Relaxed structures from a DFT study of interstitial Li in Al7BN8 (Cm)

They can include metastable forms and reference structures, such as a clean host or a free molecule. Learned potentials proposed many of the starting structures, and made any amorphous part.

A periodic cell (Al105B15LiN120, charge -2, atomic moments summing to 0.5 μB), relaxed in r2SCAN with forces of up to 0.15 eV/Å left:
241
Lattice="9.7746 -9.1373 5.2844 -9.7746 -9.1373 -5.2844 4.8652 -9.1373 -10.5552" pbc="T T T"
Al -4.832 -16.755 -13.153
Al 0.051 -22.871 -13.143
Al 0.065 -19.793 -13.141
N -1.853 -19.66 -13.084
N -1.858 -16.898 -13.089
Al 0.059 -16.762 -13.147
Al 0.031 -13.677 -13.148
N 0.828 -21.326 -12.304
B -2.427 -18.274 -12.303
N 0.656 -18.276 -12.287
N -4.249 -15.257 -12.276
Al -2.406 -15.268 -12.262
N 0.785 -15.218 -12.299
N 2.987 -21.32 -10.684
N -1.881 -18.263 -10.7
N 2.949 -15.23 -10.693
N 3.125 -24.38 -10.551
Al 0.011 -18.27 -10.567
Al -4.909 -15.249 -10.563
Al 4.858 -15.225 -10.554
N -1.941 -12.239 -10.638
Al -0.044 -12.181 -10.587
N 3.109 -12.181 -10.562
Al 0.141 -21.336 -10.55
N 3.085 -18.271 -10.526
Al 4.954 -18.248 -10.497
N -1.775 -15.25 -10.53
Al 0.101 -15.228 -10.541
Al 2.501 -22.885 -9.665
N 0.589 -13.678 -9.655
Al 2.467 -13.675 -9.678
N 0.595 -10.691 -9.653
Al 2.476 -10.691 -9.667
N 5.491 -25.917 -9.641
N 5.482 -22.822 -9.643
N 0.602 -19.78 -9.641
Al 2.49 -19.773 -9.639
N 5.49 -19.8 -9.643
N 0.595 -16.771 -9.632
Al 2.479 -16.776 -9.635
N -4.28 -16.744 -9.639
Al -2.396 -16.74 -9.646
N 5.459 -16.706 -9.611
N -4.305 -13.76 -9.625
Al -2.417 -13.766 -9.629
N 5.478 -13.72 -9.644
N 5.491 -10.637 -9.645
Al 4.939 -22.883 -7.863
Al 0.064 -19.815 -7.86
Al 4.988 -19.8 -7.853
Al 9.701 -19.726 -7.909
Al 0.05 -16.755 -7.853
Al 9.725 -16.825 -7.895
Al 0.06 -13.727 -7.874
Al 4.932 -13.686 -7.87
Al -4.81 -10.684 -7.876
Al 0.061 -10.658 -7.879
Al 4.945 -10.673 -7.872
N 3.023 -22.99 -7.811
N 7.897 -22.803 -7.798
N 3.046 -19.683 -7.801
N 3.032 -16.887 -7.793
Al 4.968 -16.753 -7.833
N -1.879 -16.656 -7.792
N -1.857 -13.854 -7.793
N 7.916 -13.755 -7.796
Al -4.837 -13.706 -7.848
N 3.014 -13.602 -7.847
N -6.727 -10.795 -7.813
N 3.029 -10.791 -7.83
N -1.856 -10.541 -7.828
N 3.027 -7.506 -7.809
N 7.82 -20.153 -7.702
N 7.841 -16.416 -7.705
Al 7.461 -18.284 -7.165
N 5.647 -21.378 -6.997
B 7.302 -21.389 -6.981
N 0.667 -21.33 -7.009
Al 2.511 -21.331 -6.988
N 10.378 -21.281 -7.022
N 0.818 -18.284 -7.021
B 2.459 -18.282 -7.003
N 5.573 -18.278 -7.012
N 10.634 -18.278 -7.004
N 10.403 -15.267 -7.021
N -4.064 -15.234 -7.006
B -2.436 -15.231 -6.984
N 0.65 -15.237 -7.003
Al 2.496 -15.238 -6.99
N 5.66 -15.183 -6.994
B 7.318 -15.177 -6.979
B -7.316 -12.187 -7.01
N -4.228 -12.192 -7.001
Al -2.385 -12.188 -6.997
N 0.802 -12.194 -7.036
B 2.45 -12.226 -7.035
N 5.535 -12.179 -7.013
Al 7.376 -12.16 -6.979
N -4.062 -9.156 -7.028
B -2.431 -9.153 -7.025
N 0.653 -9.15 -7
Al 2.497 -9.156 -6.991
N 5.704 -9.14 -7.028
N 2.975 -12.242 -5.522
N 2.993 -18.288 -5.412
N 12.761 -18.277 -5.393
N -1.89 -15.229 -5.402
N 7.851 -15.194 -5.357
N -6.787 -12.179 -5.408
N -1.903 -9.146 -5.411
N 2.966 -6.105 -5.414
Al 0.116 -18.281 -5.269
Al 4.906 -18.285 -5.307
N 8.018 -18.284 -5.327
Al 9.892 -18.28 -5.284
Al 0.005 -15.232 -5.279
N 3.124 -15.241 -5.258
Al 5.002 -15.226 -5.251
Al 9.751 -15.24 -5.3
Al -4.889 -12.188 -5.282
N -1.744 -12.184 -5.267
Al 0.133 -12.188 -5.267
Al 4.875 -12.19 -5.299
N 8.046 -12.195 -5.264
N 3.14 -9.167 -5.255
Al 5.026 -9.155 -5.266
Al -9.767 -9.139 -5.29
N -6.633 -9.147 -5.265
Al -4.759 -9.149 -5.272
Al -0.002 -9.147 -5.282
Al 0.117 -6.09 -5.274
N 3.119 -21.339 -5.249
Al 4.997 -21.345 -5.249
Al 2.53 -10.739 -4.451
N 5.61 -10.7 -4.453
N 0.62 -19.823 -4.367
Al 2.502 -19.833 -4.374
N 5.492 -19.785 -4.369
Al 7.378 -19.771 -4.416
Al -2.393 -16.788 -4.37
N 5.499 -16.786 -4.372
Al 7.384 -16.796 -4.417
N 0.619 -16.738 -4.37
Al 2.502 -16.741 -4.375
N 10.376 -16.733 -4.364
Al 12.256 -16.731 -4.374
N -4.257 -13.672 -4.364
Al -2.382 -13.676 -4.37
N 0.624 -13.73 -4.361
Al 2.508 -13.744 -4.364
Al 7.377 -13.663 -4.351
N 10.4 -13.746 -4.372
N -4.264 -10.688 -4.366
Al -2.382 -10.696 -4.37
Al 7.453 -10.686 -4.405
Al -7.272 -10.635 -4.374
N 0.643 -10.64 -4.366
Al 2.471 -7.657 -4.39
Al -7.269 -7.649 -4.378
N -4.284 -7.601 -4.376
Al -2.41 -7.586 -4.395
N 0.59 -7.636 -4.367
N 0.611 -4.551 -4.364
Al 2.489 -4.554 -4.352
N 5.483 -13.674 -4.347
N 3.322 -11.13 -2.864
Al 5.143 -10.859 -2.688
Al 0.079 -16.77 -2.589
Al 4.962 -16.767 -2.596
Al 9.838 -16.78 -2.591
Al 4.939 -13.755 -2.575
Al 0.083 -13.693 -2.58
Al 9.865 -13.708 -2.595
Al 0.118 -10.644 -2.578
N 3.025 -7.644 -2.57
Al 4.975 -7.613 -2.574
Al -0.017 -7.52 -2.607
Al 0.039 -4.536 -2.594
N -1.823 -16.881 -2.538
N 7.923 -16.901 -2.544
N 3.048 -16.677 -2.534
N 3.028 -13.967 -2.499
N -1.833 -13.585 -2.525
N 7.958 -13.602 -2.519
N -1.815 -10.776 -2.531
N 7.915 -10.792 -2.526
N -1.901 -7.462 -2.548
N -1.876 -4.674 -2.539
N 3.025 -4.435 -2.501
Li 3.471 -9.515 -2.037
N 0.671 -18.277 -1.72
Al 2.508 -18.295 -1.709
Al -2.398 -15.252 -1.724
B 2.466 -15.258 -1.739
N 5.552 -15.264 -1.723
Al 7.391 -15.252 -1.723
N 0.821 -15.244 -1.747
N 10.59 -15.245 -1.742
B 12.219 -15.24 -1.724
Al 2.541 -12.291 -1.725
N 5.795 -12.286 -1.711
B 7.376 -12.253 -1.69
B -2.409 -12.187 -1.727
N 0.691 -12.174 -1.727
N 5.434 -9.223 -1.735
Al 7.319 -9.167 -1.692
Al -2.369 -9.131 -1.713
N 0.692 -9.019 -1.736
B -2.46 -6.079 -1.734
N 0.604 -6.03 -1.732
Al -2.426 -3.017 -1.73
N 0.824 -3.029 -1.745
Al 2.45 -6.071 -1.647
B 2.087 -8.39 -1.401
N 2.895 -9.05 -0.283
N 2.981 -15.239 -0.12
N 7.908 -12.204 -0.117
Al 0.139 -15.234 0.007
Al 4.875 -15.24 -0.009
N 8.015 -15.234 0.01
Al 0.036 -12.165 -0.003
Al 5.012 -12.192 0.016
Al 9.79 -12.189 -0.002
N 3.135 -12.149 0.025
N 8.012 -9.147 0.013
Al 5.007 -6.086 0.038
Al 0.124 -3.042 0.007
Al 4.79 -9.143 0.12
N 3.144 -6.077 0.063
Al 2.505 -13.658 0.918
N 5.491 -13.748 0.912
Al 7.37 -13.742 0.904
N 5.534 -10.675 0.896
Al 7.386 -10.644 0.911
N 5.525 -7.62 0.9
Al 2.498 -4.591 0.932
Al 2.545 -10.573 0.979
Al 2.517 -7.621 0.991
Al 9.85 -10.641 2.696
N 7.949 -10.535 2.745
B 7.349 -9.139 3.552

A periodic cell (Al42B6LiN48, charge -3), relaxed in r2SCAN with forces of up to 0.27 eV/Å left:
97
Lattice="9.7657 0 0.0055 4.8829 -9.1373 0.0027 -0.0177 0 -10.5579" pbc="T T T"
Al 9.955 -3.044 -10.55
Al 9.836 -9.097 -10.527
Al 4.952 -6.125 -10.529
Al 9.74 -6.054 -10.504
N 12.852 -6.068 -10.483
Al 4.783 -3.042 -10.519
N 3.087 -0.019 -10.488
Al 9.738 -0.032 -10.502
N 5.405 -4.595 -9.681
N 5.405 -1.49 -9.683
N 5.458 -7.651 -9.605
Al 7.345 -7.642 -9.61
N 10.342 -7.571 -9.601
Al 12.228 -7.582 -9.607
N 10.414 -4.573 -9.612
Al 2.558 -4.449 -9.551
Al 7.295 -4.39 -9.63
Al 7.294 -1.699 -9.627
Al 2.559 -1.638 -9.551
N 10.417 -1.514 -9.613
B 6.999 -3.048 -7.991
Al 4.802 -4.54 -7.909
Al 4.803 -1.548 -7.909
N 7.892 -7.668 -7.763
Al 4.917 -7.575 -7.83
Al 9.799 -7.649 -7.825
N 12.775 -7.554 -7.758
Al 9.895 -4.584 -7.839
N 7.971 -4.491 -7.826
N 7.972 -1.592 -7.828
Al 9.896 -1.498 -7.841
N 2.94 -4.914 -7.668
N 2.942 -1.171 -7.668
Al 2.546 -3.042 -7.167
N 5.697 -3.044 -7.084
N 5.675 -9.068 -6.965
N 10.557 -6.152 -6.963
N 5.518 -6.038 -6.999
Al 7.365 -6.036 -6.962
N 5.518 -0.048 -6.998
Al 7.365 -0.05 -6.963
B 7.33 -9.04 -6.949
B 12.213 -6.184 -6.947
N 10.369 -3.04 -6.895
Li 8.25 -3.04 -6.551
N 7.896 -9.064 -5.346
Al 9.782 -9.134 -5.267
N 12.779 -6.159 -5.344
Al 4.899 -6.089 -5.271
N 3.167 -3.043 -5.327
Al 5.07 -3.044 -5.3
Al 5.013 -9.12 -5.227
N 8.012 -6.068 -5.21
Al 9.894 -6.103 -5.224
N 8.012 -0.019 -5.21
Al 9.942 -3.043 -5.055
N 8.124 -3.043 -4.729
Al 2.578 -4.565 -4.406
Al 2.577 -1.521 -4.405
Al 12.27 -7.656 -4.308
N 5.505 -7.574 -4.319
Al 7.389 -7.569 -4.309
N 10.388 -7.648 -4.317
N 5.521 -4.585 -4.348
N 10.489 -4.619 -4.302
N 5.519 -1.502 -4.348
N 10.488 -1.466 -4.301
Al 7.404 -4.618 -4.233
Al 7.403 -1.468 -4.232
Al 4.975 -4.553 -2.558
Al 9.84 -4.598 -2.557
N 3.076 -4.466 -2.572
N 3.074 -1.623 -2.571
Al 4.973 -1.53 -2.557
Al 9.841 -1.487 -2.556
N 12.814 -7.717 -2.469
Al 4.96 -7.621 -2.539
Al 9.843 -7.601 -2.538
N 7.931 -7.505 -2.469
N 7.921 -4.786 -2.434
N 7.922 -1.3 -2.433
B 2.481 -3.044 -1.808
N 10.591 -3.042 -1.794
N 5.546 -9.133 -1.672
N 10.584 -9.122 -1.709
N 5.701 -6.099 -1.712
N 10.429 -6.09 -1.671
Al 12.273 -6.059 -1.659
N 5.57 -3.042 -1.697
Al 7.417 -3.043 -1.737
Al 2.507 -0.028 -1.664
B 7.361 -6.09 -1.637
B 7.36 0.001 -1.637
N 2.947 -3.044 -0.349
N 7.851 -6.077 -0.07
N 8.132 -3.043 -0.092
N 7.849 -0.009 -0.072

A periodic cell (Al105B15LiN120, charge -3), relaxed in r2SCAN:
241
Lattice="9.7746 -9.1373 5.2844 -9.7746 -9.1373 -5.2844 4.8652 -9.1373 -10.5552" pbc="T T T"
Al 0.051 -19.755 -13.143
N -1.866 -19.639 -13.076
N -1.867 -16.852 -13.072
Al -4.842 -16.717 -13.143
Al 0.052 -16.742 -13.137
Al 0.052 -13.698 -13.141
N 0.762 -21.273 -12.292
B -2.45 -18.264 -12.279
N 0.64 -18.246 -12.269
N 0.811 -15.223 -12.291
N -4.264 -15.217 -12.249
Al -2.425 -15.208 -12.24
N -1.915 -12.135 -10.772
N -1.918 -18.267 -10.687
N 2.996 -15.229 -10.682
N 3.112 -24.357 -10.617
N 2.944 -21.253 -10.634
Al 4.844 -21.317 -10.559
Al -0.023 -18.255 -10.555
Al -0.019 -12.185 -10.563
Al 0.099 -21.296 -10.546
N 3.1 -18.253 -10.514
Al -4.984 -15.221 -10.505
N -1.767 -15.203 -10.508
Al 0.114 -15.21 -10.531
N 3.126 -12.179 -10.521
Al 2.477 -22.862 -9.709
N -4.288 -16.75 -9.662
Al -2.438 -16.721 -9.674
N -4.263 -13.702 -9.675
N 0.654 -13.675 -9.67
Al 2.512 -13.679 -9.651
Al -2.395 -13.638 -9.681
N 5.483 -25.899 -9.636
N 5.477 -22.816 -9.64
N 0.578 -19.752 -9.627
N 5.468 -19.825 -9.629
Al 2.464 -19.737 -9.613
N 0.592 -16.761 -9.626
Al 2.481 -16.758 -9.637
N 5.487 -16.725 -9.642
N 5.497 -13.723 -9.647
N 0.587 -10.684 -9.636
Al 2.477 -10.699 -9.621
N 5.49 -10.617 -9.627
Al -4.956 -13.783 -7.953
N -1.72 -13.315 -8.027
N 3.017 -22.937 -7.875
Al 4.93 -22.852 -7.86
Al 4.933 -19.778 -7.856
Al 9.821 -19.821 -7.861
Al 4.945 -16.749 -7.866
Al 9.85 -16.75 -7.853
Al 4.957 -13.688 -7.87
Al 0.073 -13.622 -7.899
Al -4.829 -10.684 -7.861
Al 4.949 -10.657 -7.856
Al 0.083 -10.611 -7.86
N 3.022 -7.49 -7.876
N 7.909 -22.722 -7.807
N 7.902 -19.916 -7.819
Al 0.06 -19.803 -7.847
N 3.015 -19.653 -7.775
N 3.024 -16.854 -7.793
N -1.876 -16.759 -7.832
Al 0.067 -16.727 -7.845
N 7.916 -16.61 -7.819
N 7.928 -13.82 -7.827
N 3.045 -13.573 -7.801
N 3.037 -10.767 -7.781
N -6.73 -10.702 -7.798
N -1.836 -10.336 -7.824
Al -2.339 -11.919 -7.053
N 0.65 -21.317 -6.999
Al 2.493 -21.337 -6.972
N 5.681 -21.306 -7.027
B 7.331 -21.286 -7.009
N 10.419 -21.329 -6.995
N 0.807 -18.265 -7.007
B 2.444 -18.276 -6.979
N 5.532 -18.262 -7
Al 7.377 -18.259 -7.007
N 10.547 -18.311 -7.001
N -4.026 -15.344 -7.016
N 0.615 -15.181 -7.014
Al 2.464 -15.202 -6.987
N 5.702 -15.218 -7.023
B 7.343 -15.22 -7.02
N 10.438 -15.221 -7.024
N -4.202 -12.235 -7.023
N 5.543 -12.176 -7.001
Al 7.387 -12.174 -6.999
B -7.322 -12.113 -6.976
N 0.856 -12.133 -7.008
B 2.456 -12.139 -6.978
N -4.067 -9.122 -7.026
B -2.419 -9.066 -7.03
N 0.659 -9.096 -7.004
Al 2.499 -9.09 -6.977
N 5.691 -9.125 -7.016
B -2.544 -15.769 -6.907
Li -2.958 -13.852 -6.435
N -1.918 -15.304 -5.669
N 2.924 -6.082 -5.607
N 2.98 -18.274 -5.397
N 12.732 -18.314 -5.354
N 7.867 -15.211 -5.42
N 2.986 -12.165 -5.395
N -6.773 -12.134 -5.352
N -1.896 -9.122 -5.405
Al 4.992 -21.313 -5.265
Al 4.876 -18.269 -5.278
Al 9.878 -18.275 -5.261
Al 14.63 -18.263 -5.272
N 8 -18.248 -5.275
Al -0.056 -15.231 -5.264
N 3.116 -15.218 -5.262
Al 4.994 -15.219 -5.27
Al 9.778 -15.215 -5.315
Al -4.87 -12.183 -5.29
N -1.79 -12.241 -5.275
Al 0.1 -12.176 -5.273
Al 4.876 -12.177 -5.282
N 7.996 -12.17 -5.26
N -6.63 -9.107 -5.255
Al -4.748 -9.123 -5.266
Al 0.011 -9.109 -5.277
Al 4.981 -9.137 -5.263
Al 0.155 -6.08 -5.274
N 3.12 -21.35 -5.238
Al 0.103 -18.276 -5.248
N 3.113 -9.095 -5.24
N 0.609 -19.82 -4.354
Al 2.492 -19.843 -4.352
N 5.5 -19.766 -4.359
Al 7.381 -19.747 -4.393
N 5.492 -16.762 -4.367
Al 7.376 -16.756 -4.381
N 0.612 -16.736 -4.372
Al 2.481 -16.716 -4.366
N 10.367 -16.717 -4.386
Al 12.255 -16.713 -4.423
N -4.219 -13.707 -4.405
N 0.594 -13.711 -4.375
Al 2.472 -13.723 -4.369
N 5.493 -13.679 -4.365
Al 7.374 -13.668 -4.378
N 10.363 -13.713 -4.384
N -4.265 -10.674 -4.368
Al -2.38 -10.71 -4.36
N 5.487 -10.684 -4.36
Al 7.362 -10.682 -4.366
Al -7.269 -10.598 -4.361
N 0.59 -10.629 -4.363
Al 2.478 -10.603 -4.359
Al -7.28 -7.623 -4.365
N -4.256 -7.58 -4.357
Al -2.368 -7.572 -4.364
N 0.623 -7.619 -4.36
N 0.626 -4.544 -4.356
Al 2.54 -7.518 -4.304
Al 2.546 -4.653 -4.299
Al -2.337 -16.671 -4.244
Al -2.291 -13.84 -4.179
Al -0.004 -16.722 -2.597
Al 4.955 -16.73 -2.584
Al 9.836 -16.735 -2.604
Al -4.775 -13.702 -2.608
Al -0.006 -13.73 -2.591
Al 4.95 -13.715 -2.585
Al 9.837 -13.68 -2.601
Al 0.052 -10.686 -2.576
Al 4.923 -10.657 -2.581
Al 0.112 -7.605 -2.578
Al 4.804 -7.611 -2.635
Al 0.115 -4.565 -2.573
N 7.918 -16.81 -2.537
N 3.045 -16.602 -2.527
N 3.039 -13.844 -2.531
N 7.918 -13.565 -2.533
N 7.917 -10.813 -2.517
N -1.858 -10.711 -2.518
N 3.02 -10.618 -2.524
N -1.828 -7.465 -2.517
N -1.826 -4.703 -2.514
N -1.891 -13.352 -2.384
N 2.951 -7.967 -2.427
N 2.976 -4.212 -2.413
Al -2.321 -15.232 -1.887
Al 2.587 -6.089 -1.892
N 10.559 -15.209 -1.781
B 12.215 -15.214 -1.786
N 0.65 -18.24 -1.72
Al 2.489 -18.226 -1.7
N 0.842 -15.224 -1.733
B 2.455 -15.225 -1.734
N 5.547 -15.219 -1.714
Al 7.391 -15.197 -1.7
N 0.639 -12.208 -1.72
Al 2.475 -12.223 -1.705
N 5.706 -12.188 -1.738
B 7.342 -12.191 -1.723
B -2.428 -12.102 -1.686
N 0.78 -9.178 -1.715
B 2.431 -9.199 -1.697
Al 7.342 -9.229 -1.666
Al -2.378 -9.095 -1.7
N 5.508 -9.136 -1.734
B -2.402 -6.085 -1.73
N 0.705 -6.086 -1.734
Al -2.376 -3.071 -1.697
N 0.802 -2.995 -1.714
N 2.998 -15.222 -0.116
N 7.877 -12.179 -0.12
N 2.978 -9.177 -0.077
Al 0.118 -15.222 0.004
Al 4.893 -15.223 0.005
N 8.034 -15.217 0.02
N 3.134 -12.199 0.021
Al 5.015 -12.187 0.02
Al 9.786 -12.19 0.015
Al 0.114 -9.141 0.029
Al 4.884 -9.143 0.002
Al 0.038 -6.088 -0.027
N 3.139 -6.091 -0.046
Al 4.991 -6.135 0.044
Al 0.134 -3.025 0.028
N 8.002 -9.108 0.053
Al 2.49 -13.681 0.913
N 5.518 -13.729 0.925
Al 7.405 -13.732 0.924
Al 2.486 -10.707 0.912
N 5.505 -10.647 0.919
Al 7.387 -10.619 0.937
N 5.516 -7.655 0.931
Al 2.507 -7.581 0.872
Al 2.516 -4.595 0.868
Al 9.834 -10.626 2.714
N 7.928 -10.6 2.768
N 7.886 -7.949 2.875
B 7.351 -9.193 3.588

A periodic cell (Al105B15LiN120, charge -3), relaxed in r2SCAN:
241
Lattice="9.7746 -9.1373 5.2844 -9.7746 -9.1373 -5.2844 4.8652 -9.1373 -10.5552" pbc="T T T"
Al 0.025 -22.852 -13.168
Al 0.024 -19.789 -13.168
Al -4.837 -16.73 -13.171
N -1.887 -19.672 -13.115
N -1.897 -16.88 -13.099
Al 0.017 -16.769 -13.148
N 0.774 -21.321 -12.328
B -2.466 -18.252 -12.31
N 0.609 -18.289 -12.297
N 0.765 -15.279 -12.276
N -4.254 -15.213 -12.308
Al -2.405 -15.212 -12.274
N 2.921 -21.321 -10.714
N -1.939 -18.267 -10.718
N 3.073 -24.37 -10.56
Al 0.097 -21.32 -10.563
Al -0.039 -18.281 -10.575
N 3.072 -18.271 -10.561
N 2.966 -15.284 -10.641
Al -4.896 -15.218 -10.581
N 3.099 -12.183 -10.596
N -1.779 -15.223 -10.524
Al 0.102 -15.238 -10.529
Al 0.138 -12.183 -10.361
N -1.686 -12.183 -10.07
N 5.472 -25.914 -9.664
Al 2.459 -22.874 -9.675
N 5.378 -22.857 -9.719
N 0.581 -19.779 -9.662
Al 2.459 -19.767 -9.675
N 5.378 -19.784 -9.718
N -4.293 -16.725 -9.655
N 5.472 -16.727 -9.664
N -4.261 -13.73 -9.659
Al 2.532 -13.698 -9.674
N 5.463 -13.73 -9.656
Al 2.533 -10.668 -9.674
N 5.463 -10.636 -9.656
N 0.568 -16.799 -9.634
Al 2.451 -16.8 -9.642
Al -2.41 -16.727 -9.646
N 0.682 -13.756 -9.588
N 0.683 -10.61 -9.588
Al -2.375 -13.762 -9.535
B 6.965 -21.323 -8.033
Al 4.878 -22.878 -7.932
N 7.945 -22.793 -7.874
Al 0.048 -19.818 -7.874
Al 4.879 -19.763 -7.932
N 7.946 -19.845 -7.874
Al 0.038 -16.759 -7.856
Al 4.937 -16.774 -7.887
Al 9.792 -16.735 -7.864
Al -4.823 -13.697 -7.882
Al 4.942 -13.698 -7.875
Al -4.823 -10.669 -7.882
Al 4.942 -10.668 -7.875
N 2.982 -22.977 -7.824
N 2.983 -19.664 -7.824
N 3.018 -16.892 -7.812
N -1.873 -16.655 -7.792
N 7.877 -16.623 -7.815
N 7.888 -13.831 -7.831
Al 0.059 -13.743 -7.845
N 3.035 -13.581 -7.805
N -6.729 -10.787 -7.826
N 3.035 -10.785 -7.805
Al 0.059 -10.623 -7.846
N 3.017 -7.474 -7.812
N -1.859 -13.91 -7.707
N -1.859 -10.456 -7.707
N 5.63 -21.321 -7.15
N 0.631 -21.32 -6.988
Al 2.469 -21.32 -6.99
N 0.799 -18.282 -7.025
B 2.426 -18.282 -7.012
N 5.52 -18.29 -7.023
Al 7.37 -18.291 -6.99
N 10.54 -18.225 -6.991
N 0.644 -15.254 -6.987
B 7.309 -15.251 -7.026
N -4.086 -15.238 -7.025
B -2.44 -15.243 -6.971
Al 2.482 -15.241 -7.006
N 5.677 -15.239 -7.038
N 10.383 -15.215 -7.012
B -7.332 -12.183 -7.023
N -4.225 -12.183 -7.021
Al -2.383 -12.183 -6.998
N 0.797 -12.183 -7.028
B 2.443 -12.183 -7.018
N 5.524 -12.183 -7.016
Al 7.361 -12.183 -7.016
N -4.086 -9.128 -7.025
B -2.44 -9.123 -6.971
N 0.643 -9.112 -6.988
Al 2.481 -9.125 -7.006
N 5.677 -9.127 -7.038
N 10.34 -21.32 -6.921
Li 8.242 -21.318 -6.601
N 2.98 -18.282 -5.421
N 12.741 -18.22 -5.357
N -1.934 -15.269 -5.375
N 7.836 -15.237 -5.433
N -6.79 -12.183 -5.415
N 2.954 -12.183 -5.422
N -1.934 -9.097 -5.374
N 2.98 -6.084 -5.42
N 3.168 -21.32 -5.286
Al 5.069 -21.32 -5.314
Al 0.1 -18.292 -5.267
Al 4.878 -18.285 -5.296
Al -0.036 -15.254 -5.28
N 3.115 -15.243 -5.282
Al 4.989 -15.239 -5.28
Al 9.735 -15.223 -5.291
Al -4.897 -12.183 -5.306
N -1.776 -12.183 -5.258
Al 0.099 -12.183 -5.272
Al 4.856 -12.183 -5.303
N 7.994 -12.183 -5.294
N -6.663 -9.125 -5.284
Al -4.784 -9.117 -5.276
Al -0.036 -9.112 -5.28
N 3.115 -9.123 -5.283
Al 4.989 -9.126 -5.28
Al 0.1 -6.074 -5.267
N 7.996 -18.281 -5.24
Al 9.877 -18.265 -5.245
N 0.626 -19.812 -4.382
Al 2.489 -19.839 -4.386
N 5.513 -19.774 -4.374
Al -2.422 -16.841 -4.361
N 5.482 -16.778 -4.37
Al 7.365 -16.777 -4.361
N 0.602 -16.741 -4.377
Al 2.479 -16.736 -4.385
N 10.343 -16.705 -4.35
Al 12.227 -16.703 -4.358
Al 2.466 -13.752 -4.407
N -4.292 -13.689 -4.387
Al -2.41 -13.689 -4.381
N 0.583 -13.738 -4.387
N 5.473 -13.687 -4.4
Al 7.355 -13.683 -4.411
N 10.356 -13.725 -4.377
N -4.291 -10.677 -4.387
Al -2.41 -10.677 -4.381
N 5.472 -10.679 -4.4
Al 7.355 -10.683 -4.411
Al -7.295 -10.623 -4.401
N 0.583 -10.629 -4.387
Al 2.466 -10.614 -4.407
Al -7.288 -7.606 -4.408
N -4.312 -7.565 -4.373
N 0.602 -7.625 -4.377
Al 2.479 -7.63 -4.386
Al -2.422 -7.525 -4.36
N 0.626 -4.554 -4.381
Al 2.489 -4.526 -4.386
Al 7.399 -19.741 -4.25
Al 0.046 -16.786 -2.606
Al 4.942 -16.733 -2.584
Al 9.812 -16.744 -2.572
N 3.012 -13.847 -2.589
Al 0.055 -13.702 -2.603
Al 4.93 -13.716 -2.616
Al 9.822 -13.685 -2.589
N 7.914 -13.606 -2.606
N 7.914 -10.76 -2.606
Al 0.055 -10.665 -2.603
Al 4.93 -10.651 -2.616
N 3.012 -10.519 -2.589
Al 0.046 -7.581 -2.605
Al 4.942 -7.633 -2.584
Al -4.764 -4.584 -2.605
Al -0.043 -4.511 -2.626
N -1.864 -16.817 -2.534
N 7.902 -16.848 -2.507
N 3.026 -16.641 -2.546
N -1.868 -13.569 -2.539
N -1.868 -10.798 -2.539
N 3.026 -7.726 -2.546
N -1.864 -7.549 -2.534
N 3.046 -4.442 -2.541
N -1.93 -4.898 -2.409
Al -2.357 -3.046 -1.878
N 0.631 -18.309 -1.756
N 0.799 -15.243 -1.778
B -2.451 -12.183 -1.752
N 0.648 -12.183 -1.754
Al 2.5 -12.183 -1.793
N 5.698 -12.183 -1.828
B 7.334 -12.183 -1.816
N 0.799 -9.124 -1.778
N 0.63 -6.057 -1.756
Al 2.469 -18.289 -1.733
Al -2.415 -15.211 -1.73
B 2.437 -15.227 -1.737
N 5.522 -15.213 -1.728
Al 7.369 -15.186 -1.688
N 10.573 -15.222 -1.74
B 12.2 -15.221 -1.728
Al -2.415 -9.156 -1.73
N 5.522 -9.153 -1.729
Al 7.369 -9.18 -1.688
B 2.437 -9.139 -1.737
B -2.444 -6.151 -1.7
Al 2.469 -6.078 -1.734
N 0.848 -3.046 -1.737
N 7.826 -12.183 -0.36
N 2.95 -15.191 -0.165
N 3.227 -12.183 -0.154
N 2.95 -9.175 -0.165
Al -0.012 -18.271 -0.034
Al 0.089 -15.257 -0.033
Al 4.858 -15.177 -0.003
N 8.006 -15.17 0.043
Al -0.047 -12.183 -0.04
Al 5.074 -12.183 -0.036
Al 9.685 -12.183 0.043
Al 4.857 -9.189 -0.003
N 8.006 -9.196 0.042
Al 0.088 -9.11 -0.033
Al -0.012 -6.095 -0.034
N 3.111 -6.104 0
Al 4.99 -6.112 0.008
Al 0.11 -3.046 -0.015
N 5.538 -13.71 0.909
Al 2.424 -13.527 0.871
Al 2.424 -10.84 0.872
N 5.538 -10.656 0.909
N 5.462 -7.663 0.911
Al 2.486 -7.623 0.876
Al 2.48 -4.606 0.883
Al 7.445 -13.583 0.987
Al 7.445 -10.783 0.987
Al 9.732 -10.718 2.658
Al 5.011 -10.644 2.679
N 7.844 -10.331 2.875
B 7.33 -9.077 3.584
